| formula | space group | method | result |
|---|---|---|---|
| RbGeF2Cl | P21/m | PBEsol | shear modulus (Hill average) 4.63 GPa; Young's modulus (Hill average) 12.16 GPa; Poisson's ratio (Hill average) 0.312; longitudinal speed of sound in a polycrystal 2.261 km/s; transverse speed of sound in a polycrystal 1.181 km/s |
| Re3CdGe2 | P6/mmm | MACE-MPA-0 (machine-learned potential) | shear modulus (Hill average) 55.65 GPa; Young's modulus (Hill average) 148.7 GPa; elastic constant C11 252.4 GPa; elastic constant C12 125.7 GPa; elastic constant C13 91.35 GPa; elastic constant C33 242.9 GPa |
| BaSrGe₂N₄ | I-4, No. 82 | MACE-MPA-0 (machine-learned potential) | shear modulus (Hill average) 43.97 GPa; Young's modulus (Hill average) 116.3 GPa; elastic constant C11 223.9 GPa; elastic constant C12 75.09 GPa; elastic constant C13 88.65 GPa; elastic constant C33 104.9 GPa |
| CaPd6In6 | Immm | PET-MAD-S 1.6 (machine-learned potential) | shear modulus (Hill average) 40.99 GPa; Young's modulus (Hill average) 107.0 GPa; Poisson's ratio (Hill average) 0.305 |